Computed values

crystal; case; theory; remark; energy of the segregated solute minus that of the solute on a substitutional site in bulk Mo [eV]
Cu segregated at the Σ9 (114)[1-10] symmetric tilt grain boundary in bcc Mo; on the most open Mo site of the GB, 1 solute/0.84 nm²; r²SCAN; this method missed its lab check; -0.33